Simulation summary

With rev-vdW-DF2//r2SCAN+rVV10, we obtain for a rearranged form of α-cristobalite SiO2(101) with NH2, after adsorbing 1.2 HF per nm² (1.63 nm² cell) (remark: the surface is metastable, as it has a lower form) a vacuum level offset between the modified and unmodified surfaces (modified minus unmodified), referenced to the bulk-like region of the slab of 0.32 eV.